Calculated properties

formula  space group  system  experiment  theory  remark  result
ordered GaTe0.25Se0.75  P2/m, #10  -  -  GLLB-SC  -  calculated band gap 1.37 eV
CoCu3(110) surface  P4/mmm, #123  5.2 Å slab  -  DFT-PBEsol  -  mean NN distance 2.448 Å; height difference between the highest and lowest nuclei in the film 3.557 Å; shortest interatomic distance 2.359 Å
Nb2CN  Imm2  neutral N vacancy, 32-atom cell  -  DFT-PBE  -  mean outward NN displacement Δr around the defect 0.043 Å; largest displacement of a host atom 0.047 Å
zinc-blende AlAs(110) surface  F-43m, #216  22.3 Å slab  AlAs (F-43m): electron affinity 3.5 eV (300 K)  LAK  -  electron affinity 4.09 eV
ordered Sn0.5Ge0.5O2(001) surface  P21/c, #14  10.2 Å slab  -  DFT-r2SCAN  doubtful: it includes the strain energy of another functional's geometry  surface energy 1.68 J m⁻²
SiGe11  P3m1, #156  Ga_{Si} center, 1 of 4 replaced  -  r2SCAN+rVV10  -  calculated energy separation between the highest filled and lowest empty states 0.000 eV
FeSb2  -  (010) slab, thickness ~10 Å, P replacing the outermost Sb atoms  -  DFT-PBE  -  calculated band gap 0.00 eV
orthorhombic TiNiSi(010) surface  -  5.4 Å slab  -  MACE-MPA-0 (machine-learned potential)  -  surface energy 2.38 J m⁻²
ZB InP(110) surface  -  10.5 Å slab  bulk InP (cubic (-43m), F-43m): band gap 1.35 eV  revTPSS  -  calculated band gap 1.11 eV
nitratine (NaNO3)  R-3c  F substituting for O, 8.33% F  -  DFT-r2SCAN  -  calculated largest eigenvalue gap in the neighborhood of the Fermi level 1.518 eV; calculated energy separation between the highest filled and lowest empty states 1.518 eV
GeSi2C2Sn  P3m1  (11-20) surface, 6.9 Å film  -  PET-OMat-S (machine-learned potential)  -  surface energy 0.86 J m⁻²
vulcanite CuTe  Pmmn  sheet, 2 layers  -  DFT (LDA)  -  work function Φ 4.80 eV
Mo3SeS2Te3  -  sheet  -  DFT-r2SCAN  doubtful  electron affinity 4.13 eV
rock-salt ZnO(110) surface  -  15.1 Å slab  ZnO (wurtzite, P63mc): electron affinity 4.35 eV  DFT-PBEsol  -  electron affinity 5.12 eV
orthorhombic ZnGeN2  Pna21, #33  -  band gap 3.2 eV  MS2  -  calculated band gap 1.91 eV
WReO6  P4/mbm, #127  -  -  DFT-PBEsol  -  DOS near EF (about ±0.4 eV) 0.162 states/eV per atom